- Cd<sub>2</sub>Zn<sub>3</sub>SSe<sub>4</sub> in R3m, #160, -3% biaxial strain in the (11-20) plane: r²SCAN lowest optical phonon at the zone centre (negative if imaginary) 25.41 cm⁻¹
- anti-CdI2-type W<sub>2</sub>C: LAK density of states within about 0.2 eV of the Fermi level 0.460 states/eV per atom, mean Fermi velocity 7.038 10⁵ m/s
- SrAuZn<sub>2</sub>Sn in I4mm, #107: HSE (remark: doubtful: it includes the strain energy of another functional's geometry) formation energy -0.45 eV/atom
- Hf<sub>2</sub>NiGa in P4/mmm, #123: HSE lowest optical phonon at the zone centre (negative if imaginary) 74.34 cm⁻¹